Computed values

At the HSE06 hybrid DFT level, HfGe(BO3)2 (space group R-3) shows a computed band gap of 4.96 eV.
According to HSE06 hybrid DFT, (NO2)PF6 (space group Cmmm) has a computed band gap of 5.57 eV.
According to HSE06 hybrid DFT, CeNpPO (space group Cmc21) has a computed band gap of 0.00 eV.
According to HSE06 hybrid DFT, BaMgGe (space group P213) has a computed band gap of 0.82 eV.
According to HSE06 hybrid DFT, K4CdP2 (space group R-3m) has a computed band gap of 1.52 eV.
According to HSE06 hybrid DFT, BaAg2RuF8 (space group P2/m) has a computed band gap of 2.45 eV.
According to r2SCAN meta-GGA, KSrZnF6 (space group Imma) has a computed band gap of 0.62 eV.
At the HSE06 hybrid DFT level, AcIn(PO4)2 (space group P-3) shows a computed band gap of 6.28 eV.